Sn4Bi2P (R-3m), (10-11) surface, 3.7 Å film | DFT-r2SCAN | DOS near EF (about ±0.2 eV): 0.426 states/eV per atom
LaCoAl (Pbcm), (100) surface, 5.6 Å film | DFT-HSE06 (remark: doubtful: it includes the strain energy of another functional's geometry) | γ_surf: 0.56 J/m²
In₂AlNAs₂ (I4̄m2, #119) | MACE-MPA-0 (machine-learned potential) | min. optical phonon freq. at Γ (imag. as negative): 66.18 cm⁻¹
Fe₂PtPd (P4/mmm, #123), (1 1 0) surface, t_film = 5.7 Å | DFT-HSE06 (remark: doubtful: it includes the strain energy of another functional's geometry) | γ_surf: 1.78 J/m²
KP₂BiSe₆ (P2₁, #4), neutral point defect Se_Bi, 40-atom host supercell, chemical potentials taken from the elemental phases | DFT-PBEsol (remark: doubtful) | defect formation energy: 2.30 eV
TiN₃Cl₃ (P1̄, #2), point defect Te_Cl (site 2 of 3), 1 in every 12 substituted | rVV10 | total spin moment ms of the cell: 1 μ_B | maximum local spin moment: 0.475 μ_B
CrB-type HfPt, neutral point defect V_Hf, Hf-rich limit, 24-atom supercell | DFT-HSE06 (remark: doubtful: it includes the strain energy of another functional's geometry) | defect formation energy: 4.26 eV
YGaF₆ (Fm3̄m, #225) | DFT-r2SCAN | calculated bandgap energy: 7.61 eV
Mg2GeO4 (Fd-3m), Pt substituting for Ge, 1 in 8 | DFT-HSE06 (remark: doubtful) | calculated maximum gap around the Fermi energy: 1.381 eV [experimental value: Mg2GeO4 (spinel, Fd-3m): optical gap 5.1 eV (film, spectroscopic ellipsometry)]
KLiZnTe₂ (I4̄m2, #119), (1 0 0) surface, t_film = 8.7 Å | DFT-r2SCAN | γ_surf: 0.32 J/m²
ZrTiN2 (I41/amd), (001) surface, 6.6 Å film | DFT-PBEsol | γ_surf: 1.51 J/m²
TiCo₆Al₅ (Cmmm, #65), (0 1 0) surface, t_film = 18.1 Å | DFT-HSE06 | calculated bandgap energy: 0.00 eV
ordered Rb₂Al₀.₅In₂.₅ (I4mm, #107) | DFT-r2SCAN | formation energy per atom: -0.20 eV per atom
Au₂In (I4/mcm, #140), (1 0 1) surface, t_film = 13.6 Å | DFT-PBEsol | WF: 4.67 eV
Pd2Si (P31m), Co substituting for Pd (4-fold site), 1 in 18 | DFT-PBEsol | DOS near EF (about ±0.4 eV): 0.300 states/eV per atom
Ir₈Al (I4/mmm, #139) | DFT-r2SCAN | formation energy per atom: -0.13 eV per atom
ordered Hf₀.₅Ti₁.₅P (I4mm, #107) | DFT-r2SCAN | formation energy per atom: -1.17 eV per atom
CaScZn₄ (F4̄3m, #216), point defect Lu_Sc, 1 in every 4 substituted | DFT-HSE06 | DOS near EF (about ±0.4 eV): 0.405 states/eV per atom
YPd₉In₂ (P4/mmm, #123), neutral point defect V_Pd (site 2 of 4), simulation box of 24 atoms | TM | DOS near EF (about ±0.4 eV): 0.644 states/eV per atom
ScNiAlN (P4/nmm, #129) | DFT-r2SCAN | unit cell dimension a: 3.345 angstrom | lattice parameter c: 9.156 angstrom | density ρ: 4.689 g/cm^3 | mean NN distance: 2.057 angstrom | shortest interatomic distance d_min: 1.887 angstrom
RbMgSbBr₆ (P312, #149) | SOGGA | calculated lowest direct bandgap: 3.023 eV
Cd₄At₇Cl (P1, #1) | PET-MAD-S 1.6 (machine-learned potential) | mean atomic volume: 42.7 Å^3/atom
Sn₅Ge₉ (Cm, #8), neutral point defect Ge_Sn (site 5 of 5), simulation box of 42 atoms | DFT-r2SCAN | DOS near EF (about ±0.4 eV): 0.051 states/eV per atom
Y3InN2 (P63/mmc), Gd substituting for Y (6-fold site), 1 in 18 | DFT-PBEsol | substitution energy: 0.23 eV
HfTa5W6 (C2/m), neutral O interstitial, 24-atom cell, from the pure elements | DFT-HSE06 (remark: doubtful: it includes the strain energy of another functional's geometry) | defect formation energy: -3.47 eV
BaPt2As2 (I4/mmm), neutral Ba vacancy, 30-atom cell, from the pure elements | DFT-PBEsol | defect formation energy: 4.19 eV
SnSTe (Pmc2₁, #26) | HSE06+D3(BJ) | calculated bandgap energy: 0.00 eV
Sn₂Ge₃SiN₈ (R3m, #160), neutral point defect V_Sn (6-fold site), 28-atom host supercell, chemical potentials taken from the elemental phases | PET-OMat-S+D3(BJ) (machine-learned potential) | defect formation energy: 6.91 eV
Ge₅Si₂C (Pm, #6), neutral point defect Ge_C, 32-atom host supercell, chemical potentials taken from the elemental phases | PET-MAD-S 1.6 (machine-learned potential) | defect formation energy: -2.17 eV
Cd₄ZnSTe₄ (R3m, #160) | DFT-PBEsol (remark: without LO-TO splitting) | highest phonon wavenumber at q = 0 (without LO–TO splitting): 268 cm⁻¹
AlB2-type TiB₂ (P6/mmm, #191), (101̄1) surface, t_film = 6.1 Å | DFT-PBEsol | DOS near EF (about ±0.2 eV): 0.353 states/eV per atom
MgBi₂Te₄ (R3̄m, #166) | HSE06+D3 | unit cell dimension a: 4.333 angstrom | lattice parameter c: 41.50 angstrom | density ρ: 7.032 g/cm^3 | mean NN distance: 3.001 angstrom | mean interlayer spacing ⟨d⟩: 13.83 angstrom